Computed values

Compound  Case  Functional  Remark  Relaxation energy (charge +2, from the geometry of charge +1) [eV]  Huang Rhys factor (charge +2, from the geometry of charge +1)  Effective phonon energy (charge +2, along the +2/+1 configuration coordinate) [meV]  Relaxation energy (charge +1, from the geometry of charge +2) [eV]  Huang Rhys factor (charge +1, from the geometry of charge +2)  Effective phonon energy (charge +1, along the +2/+1 configuration coordinate) [meV]
m-hafnium dioxide  Fe in an interstitial position, total magnetic moment 4 μB for q = +2 and 3 μB for q = +1  HSE06  such values missed their lab check  0.95  22  36  0.92  22  35